Simulation summary

Task: estimate the PBEsol result for the (101) facet of tetragonal Tl₂WBr₆ (No. 87) (11.7 Å thick).
Answer: DOS near EF (about ±0.2 eV) 1.123 states/eV per atom

Q: What does r2SCAN give for rhombohedral Ag₄In (No. 166)?
A: The a-axis lattice constant is 3.014 Å, the unit-cell parameter c is 35.46 Å, the crystal density is 9.756 g/cm3, the mean nearest-neighbour distance is 2.903 Å and the shortest nearest-neighbor distance is 2.875 Å.

Q: What does LDA give for a neutral Te vacancy (site 4 of 8) in WMo2VTe8 (P3m1) (36-atom cell) (remark: doubtful: the moment doesn't fit the electron count, so bands are partly filled on this k-mesh)?
A: The cell spin magnetic moment is 3.613 μB and the highest spin moment of any atom is 0.847 μB.

Q: What does HSE06 give for the (110) facet of tetragonal Co₂PdAl₃ (No. 123) (4.0 Å thick) (remark: doubtful)?
A: The WF is 4.6 eV.

Q: What does HSEsol give for the neutral Sn self-interstitial in trigonal Ti₆Sn₂O (No. 164) (periodic cell with 27 atoms)?
A: The DOS near EF (about ±0.4 eV) is 0.548 states/eV per atom.

Task: estimate the PET-OMAD-S (machine-learned potential) result for tetragonal BaMgPt₂Al (No. 119).
Answer: B0 81 GPa

Q: What does PBEsol give for Se substituting for S (site 1 of 4) in CsCr5S8 (C2/m) (1 in 16) (remark: not the ground state)?
A: The cell spin magnetic moment is 30 μB and the highest spin moment of any atom is 2.773 μB.

Task: estimate the PET-OMat-S (machine-learned potential) result for CsHSe (R3m) (remark: without LO-TO splitting).
Answer: highest-frequency Γ mode without LO–TO splitting 2298 1/cm

Task: estimate the HSE06 result for the (010) facet of monoclinic Zr₂NiS₄ (No. 8) (9.1 Å thick).
Answer: computed Eg 1.0 eV

Q: What does r2SCAN+rVV10 give for Te replacing I (site 2 of 3) in orthorhombic Zr₂I₅Cl (No. 38) (20% Te doping) (remark: doubtful)?
A: The cell spin magnetic moment is 0.500 μB and the highest spin moment of any atom is 0.141 μB.

Task: estimate the HSE06 result for S replacing P (6-fold site) in rhombohedral KZn₄P₃ (No. 166) (1 out of 12).
Answer: computed largest energy gap near the Fermi level 0.686 eV and computed energy gap between occupied and unoccupied states 0.000 eV

Q: What does PBEsol give for neutral K on the La site in tetragonal KLaFe₂O₆ (No. 123) (periodic cell with 40 atoms)?
A: The DOS near EF (about ±0.4 eV) is 0.308 states/eV per atom, the spin polarisation in the vicinity of the Fermi level is -19.39 % and the highest spin moment of any atom is 2.484 μB.

Q: What does PET-OMAD-S (machine-learned potential) give for a neutral Mg vacancy (next to 3 Se and 1 Te) in monoclinic Mg₂Cd₄Se₃Te₃ (No. 8) (36-site supercell, all Δμ = 0 relative to the elemental phases)?
A: The ΔEf is 3.6 eV.

Q: What does HSE06 give for MnNi3Te3Se (R3m)?
A: The DOS near EF (about ±0.4 eV) is 0.423 states/eV per atom.

Q: What does PBEsol give for cubic RuCoCuAl (No. 216) (remark: without LO-TO splitting)?
A: The highest-frequency Γ mode without LO–TO splitting is 337 1/cm.

Task: estimate the revTPSS result for a neutral Si-on-Sn antisite (site 2 of 4) in Sn4SiGe5 (Cm) (30-atom cell, from the pure elements) (remark: doubtful: it includes the strain energy of another functional's geometry).
Answer: ΔEf 0.1 eV

Q: What does HSE06 give for the (001) facet of orthorhombic Cr₃C (No. 62) (8.9 Å thick)?
A: The computed Eg is 0.0 eV.

Q: What does r2SCAN+rVV10 give for Mn replacing Ti (site 1 of 2) in tetragonal Zr₂Ti₄CrN₇ (No. 139) (12.5% Mn doping) (remark: not the ground state)?
A: The DOS near EF (about ±0.4 eV) is 0.373 states/eV per atom, the spin polarisation in the vicinity of the Fermi level is -1.23 %, the cell spin magnetic moment is 8.666 μB and the highest spin moment of any atom is 3.751 μB.

Task: estimate the r2SCAN result for the (101) facet of tetragonal BaZnSe₂ (No. 84) (12.8 Å thick).
Answer: ionization potential 5.5 eV

Task: estimate the PET-OMat-S (machine-learned potential) result for the (010) facet of monoclinic In₂Al₃P₄Sb (No. 8) (6.1 Å thick).
Answer: surface energy per unit area 0.7 J m-2

Q: What does AM05 give for tetragonal La₂CoZnBi (No. 123)?
A: The DOS near EF (about ±0.4 eV) is 0.461 states/eV per atom.

Q: What does r2SCAN+D3(BJ) give for V2SiO5 (I41/amd)?
A: The highest spin moment of any atom is 1.670 μB.

Q: What does MS1 give for the (11-20) surface of NaAg2TlSe2 (P-3m1) (6.7 Å film)?
A: The ionization potential is 4.9 eV.

Task: estimate the WC result for the (010) surface of Pb3SSeTe (P21/m) (8.7 Å film).
Answer: CBM depth below vacuum 3.5 eV

Task: estimate the WC result for the (010) facet of monoclinic Ag₂Cr₂SiS₆ (No. 12) (10.2 Å thick) (remark: not the ground state).
Answer: magnetization M 0.5 μB/atom

Task: estimate the PBEsol+SOC result for a neutral Zr vacancy (4-fold site) in tetragonal Zr₃PbO₈ (No. 121) (periodic cell with 24 atoms).
Answer: cell spin magnetic moment 3.998 μB, highest spin moment of any atom 0.618 μB and maximum absolute local orbital moment 0.006 μB

Task: estimate the mBEEF result for the (110) facet of monoclinic PtAgO₂ (No. 12) (8.8 Å thick) (remark: doubtful: the gap is so narrow that the bands may be crossed or inverted).
Answer: computed Eg 0.0 eV

Q: What does rVV10 give for the (110) facet of tetragonal Hf₃Cu (No. 123) (6.6 Å thick)?
A: The WF is 4.1 eV.

Task: estimate the MS1 result for Te substituting for P (next to 3 Nb and 3 Ta) in TaNbMoP3 (P3m1) (1 in 12).
Answer: ΔE_sub 2.2 eV

Task: estimate the HSE06 result for a neutral S vacancy (site 5 of 5) in rhombohedral Cd₆HgS₅Se₂ (No. 160) (42-site supercell, all Δμ = 0 relative to the elemental phases).
Answer: ΔEf 3.1 eV

Q: What does LDA give for a neutral Ga vacancy (site 6 of 7) in monoclinic Ga₇P₄As₃ (No. 8) (42-site supercell, all Δμ = 0 relative to the elemental phases) (remark: doubtful: it includes the strain energy of another functional's geometry)?
A: The ΔEf is 4.2 eV.

Q: What does HSE06+D3 give for a 2D sheet of monoclinic Hf₄ZrSe₁₀ (No. 12) (thickness of 2 layers)?
A: The mean nearest-neighbour distance is 2.662 Å, the vertical height h between the lowest and highest atoms is 9.467 Å and the avg. interlayer spacing is 6.343 Å.